First-principles data

- NaCaP [No. 216]: DFT-PBEsol theoretical smallest valence-to-conduction band gap at the same k-point 1.947 eV